Computed values

r2SCAN predicts that Hf2 O5 Zn1 (space group Cmcm) has a computed E_gap of 4.55 eV.